Computed values

According to r²SCAN molecular dynamics, the recoil ejection of GeO from the surface of initially clean Ge(100)-p(2×2) (asymmetric dimers) with 1.6 O/nm² added (GeO incl. shared ligands, outward surface-normal recoil of 6.565 eV (one trajectory), 3 Ge-Ge, 1 Ge-O, 1 O-Ge surface bonds, Ge 0.82 Å below the top atom, 1.28 nm² cell, 0 K) has a magnetic moment summed over the atomic spheres of the GeO at 180.13 fs of 0.00 Bohr magnetons and a magnetic moment summed over the atomic spheres of the GeO at 237.76 fs of 0.00 Bohr magnetons.